We ran MEAM (force field) on TiC [P63/mmc] and found that its Debye temperature ΘD from the average sound velocity is 848.0 K. As measured, TiC (Fm-3m) has a Debye temperature of 916 K (single crystal).
When K2CaTa2O7 [I4/mmm] is calculated with DFT-PBEsol, the Debye temperature ΘD from the average sound velocity is 441.5 K.